First-principles data

According to PET-OMat-S (machine-learned potential), the point defect Mo_V in Nb2VAu2 (space group I4/mmm) (1 in every 5 substituted) has a substitution energy of -0.1 eV.

According to DFT-r2SCAN, a (100) slab of Ca2Zr3O8 (space group C2/m) (film thickness 5.2 Å) has a conduction band minimum below the vacuum level of 0.5 eV.

According to DFT-PBEsol, Cd substituting for Al in Y3Zn9Al2 (space group C2/m) (1 in 4) has a substitution energy of 0.3 eV.

According to TM, a (110) slab of Ag2SbTe2Se (space group Cmc2_1) (film thickness 12.4 Å) has an E_vac − EF of 5.1 eV.

At the DFT-HSE06 level, the point defect Cr_Nb in β-diniobium carbide (1 in every 18 substituted) shows a density of states within about 0.4 eV of the Fermi energy of 0.327 states/eV per atom.

According to PBEsol+DMFT, MnWO4 (space group Cmcm) (remark: not the ground state) has a largest long-lived d-shell local moment in the paramagnetic state of 4.811 μ_B and a largest instantaneous d-shell magnetic moment of 4.831 μ_B.

At the r2SCAN-L level, NiAs-type IrSn (space group P6_3/mmc) shows a density of states within about 0.4 eV of the Fermi energy of 0.417 states/eV per atom.

According to DFT-PBEsol, Y2NbVSe8 (space group I-4) has an average volume per atom of 25 Å^3/atom.